DFT (PBEsol) predicts that a 4-atom Zn cluster on bare RuO2(110) (lowest heaped or upright form) (remark: the slab's magnetism may be an artefact) has a closest Zn···Zn contact within the cluster of 2.49 Å, a minimum distance to surface O atoms of 1.87 Å, a net atomic charge summed over the cluster, Bader method of 1.75 e, a net Hirshfeld spin moment of the cluster of 0.0 Bohr magnetons and a cluster adhesion energy referenced to the unrelaxed gas-phase cluster in its supported shape (positive means bound) of 4.70 eV.
RPBE//rev-vdW-DF2 predicts that chd adsorbed on Rh(111) precovered with 2.5 Me-amd per nm² (1.57 nm² cell, Me-amd: N,N'-dimethylacetamidinate, chd: 1,3-cyclohexadiene) (remark: the same calculation in rev-vdW-DF2 missed its lab check on clean surfaces) has an E_ad (negative = bound) of 1.27 eV.
RPBE//rev-vdW-DF2 gives AlH(CH3)2 adsorbed on Al-terminated Al3Ta(110) precovered with 8.6 CH3O per nm² (1.4 nm² cell) (remark: the same calculation in rev-vdW-DF2 missed its lab check on clean surfaces; the surface itself rearranges; the layer rearranges into a higher form than its reference, and a lower one may exist; an adsorbed state may be short-lived; the layer has a lower arrangement that the search missed; it binds differently on the clean surface) a change in E_ads with respect to the pristine surface (positive = less strongly bound) of 1.54 eV.
HISS predicts that Rh on Hf's site in HfZrO4 [Pc] (net spin 2 μB at charge +1 and 1 μB at charge 0) (remark: such values missed their lab check) has an E_rel (q = +1, from the q = 0 geometry) of 1.03 eV, a S_HR in charge state +1, from the geometry of charge state 0 of 30, an effective phonon energy at charge +1, +1/0 configuration coordinate of 28 meV, an E_rel (q = 0, from the q = +1 geometry) of 1.11 eV, a S_HR in charge state 0, from the geometry of charge state +1 of 32 and an effective phonon energy at charge 0, +1/0 configuration coordinate of 29 meV.
HSE06 on r2SCAN+rVV10 geometries gives P42/nmc-phase Hf0.5Zr0.5O2 whose cation sites are 6.25% Sc and whose anion sites are 3.12% H (unstressed, disorder represented by a single Hf15Zr15Sc2O62H2 quasirandom cell) (remark: not checked against measurements) a theoretical electronic band gap (counting any defect levels) of 5.38 eV.
r2SCAN meta-GGA predicts that Nb impurity in Re [P6_3/mmc] (remark: this method missed its lab check on differences between solutes) has an equilibrium activation energy for diffusion by the vacancy mechanism, relative to its most stable site of 4.56 eV.
HSE06 ΔSCF on r2SCAN geometries predicts that an O atom (of a hydroxyl; neighbours Ga at 1.95 Å (which has 5 O), In at 2.12 Å (6 O); H at 0.982 Å; 0.98 Å from the defect) at interstitial H (charge +1; as a hydroxyl; nearest metals Ga at 2.3 Å, Ga at 2.6 Å, In at 2.8 Å, Zn at 2.9 Å and In at 3.0 Å) in amorphous InGaZnO4 generated with a cooling rate of 3 K/ps (remark: a learned potential made the glass; includes a lasting rearrangement of the glass; without the cell's charged background, about 0.2 eV higher per unit of positive charge) has an O 1s binding energy relative to the average for oxygen in the defect-free film of 0.76 eV.
LAK with a full core hole on r2SCAN geometries gives an O atom (neighbours In at 2.05 Å (which has 5 O), In at 2.11 Å (6 O), In at 2.12 Å (5 O)) in amorphous indium-gallium oxide (3:1 In:Ga) (quenched sample no. 8, free of defects, convolved with a 1 eV broadening function, energies calibrated on the observed peak of ZnO) (remark: such values missed their lab check; a learned potential made the glass) a rising-edge energy at 0.25 Mb in the O K-edge absorption spectrum of 531.24 eV, a normalized first moment of the O K-edge XAS spectrum over 528–548 eV of 538.34 eV, an energy of the 1st of 5 peaks in the oxygen K-edge X-ray absorption spectrum of 532.9 eV, an energy of the 2nd of 5 peaks in the O K-edge XANES of 535.6 eV, an O K-edge absorption peak energy (3rd of 5 peaks) of 539.3 eV and a position of the 4th of 5 absorption peaks at the O K edge of 541.5 eV.
DD-PBE0 on HSE06 geometries gives the titanium–nitrogen complex (Ti_Si–N_i) in 4H-SiC [P6_3mc] (4H polytype, charge 0, spin 1/2, on the quasi-cubic site of Si, about Cs symmetry, nucleus: N with 1 C at 1.34 Å, 1 Si at 1.67 Å and 1 Ti at 1.92 Å, part of the defect and with the most spin) (remark: the sign means little, as η is near 1) a ¹⁴N quadrupole coupling constant e²qQ/h of 1.81 MHz.
LAK on r2SCAN geometries predicts that an O atom (bonded to 3 In and 1 Zn at 2.00 to 2.36 Å) in In-Ga-Zn oxide (amorphous, 4:1:1 metal atomic ratio) (defect-free, melt-quenched sample 6) (remark: such values missed their lab check; a learned potential made the glass) has a NQCC C_Q for ¹⁷O of 2.62 MHz.
LAK on r2SCAN geometries gives an O atom (bonded to 3 Ga at 1.86 to 1.91 Å) in amorphous In-Ga oxide (In:Ga = 1:5) (defect-free, quenched sample 5) (remark: such values missed their lab check; a learned potential made the glass) a NQCC C_Q for ¹⁷O of 5.22 MHz.
r2SCAN meta-GGA predicts that an O atom (bonded to 2 In and 1 Ga; 3.26 Å from the defect) at an O vacancy holding one H (charge -1; as H on metal; the missing O was bonded to 2 In and 2 Ga; nearest metals In at 1.9 Å, Ga at 1.9 Å, Ga at 2.1 Å, In at 2.6 Å and Ga at 3.5 Å) in amorphous In-Ga oxide (In:Ga = 2:1) (remark: such values missed their lab check; a learned potential made the glass; metals trap two of the electrons, and in HSE06 such forms are almost never as stable as charge +1) has a NQCC C_Q for ¹⁷O of 5.62 MHz and a quadrupole asymmetry parameter η of 0.23.